DFT results

Ga2SeS (space group R3m), sheet, 1 layer by HSE06@PBE (remark: doubtful) → electron affinity 3.62 eV
platinum diselenide, indium substitutional on platinum in a sheet, 14.3% In by HSE06 → electron affinity 5.76 eV
BiSb3Te6 (space group Cm), sheet, 2 layers by PBE+D3(BJ) → electron affinity 4.33 eV
orthorhombic lead chloride, (010) slab, 9.0 Å film by HSE06@PBE → electron affinity 3.21 eV
YSc3InN5 (space group Imm2), (010) slab, 4.6 Å film by PBE → electron affinity 2.62 eV
diamond cubic Si (space group Fd-3m), (111) surface, 6.3 Å film, hydrogen-capped by LDA → electron affinity 3.70 eV
monoclinic zirconia (space group P21/c), (010) slab, 7.8 Å film by HSE06 (remark: doubtful: the cell's symmetry or starting geometry may have kept it from a lower structure) → electron affinity 1.44 eV; vs measured: ZrO2 (phase not stated): electron affinity 2.5 eV
NiVTe4 (space group P21/m), (010) slab, 7.2 Å film by PBEsol → electron affinity 4.66 eV
Bi2InSbTe6, neutral missing tellurium atom (site 5 of 6) in a sheet, 20-atom cell by PBEsol (remark: doubtful) → electron affinity 4.65 eV
KNaF2 (space group R-3m), (11-20) surface, 3.5 Å film by PBEsol → electron affinity 1.06 eV
InGaSeTe (space group R3m), sheet, 2 layers by HSE06@PBE (remark: doubtful) → electron affinity 4.34 eV
SiSn (space group F-43m), (110) slab, 4.3 Å film, hydrogen-capped by PBE → electron affinity 3.12 eV
Bi2Sb2TeSe5, sheet by LAK → electron affinity 4.71 eV
Sn2PtS3Se3 (space group Cm), sheet, 2 layers by rVV10 (remark: doubtful) → electron affinity 4.99 eV
VF4, sheet by r2SCAN → electron affinity 6.85 eV
AlBNP (space group P3m1), (11-20) slab, 7.9 Å film by rev-vdW-DF2 → electron affinity 3.73 eV